DFT results

Task: estimate the RPBE + a Boltzmann size-effect model result for Ni2TaAl [Fm-3m] ((111) top surface, current in that plane and perpendicular to [10-1], single crystal with fully diffuse surfaces) (remark: not checked against measurements; its bulk resistivity comes from a calculation that missed its lab check; the lattice has imaginary phonons at 295 K in one or more functionals).
Answer: thin-film resistivity at 295 K (5 nm thick) 77.1 μΩ cm, thin-film resistivity at 295 K (10 nm thick) 69.0 μΩ cm and thin-film resistivity at 295 K (20 nm thick) 65.3 μΩ cm

Task: estimate the r²SCAN + a Boltzmann size-effect model result for PdY [Cmcm] ((001) surface orientation, [100] transport direction, no grain boundaries, purely diffuse surface scattering) (remark: not checked against measurements; its bulk resistivity comes from a calculation that missed its lab check).
Answer: thin-film resistivity at 295 K (5 nm thick) 22.4 μΩ cm, thin-film resistivity at 295 K (10 nm thick) 18.9 μΩ cm and thin-film resistivity at 295 K (20 nm thick) 17.0 μΩ cm